G0W0 with spin-orbit coupling gives Pb3TiO5 in P21 a calculated electronic band gap of 3.75 eV.

r²SCAN predicts that Ag2BeSnTe4 in I-42m has a ΔE_f of -0.20 eV atom⁻¹.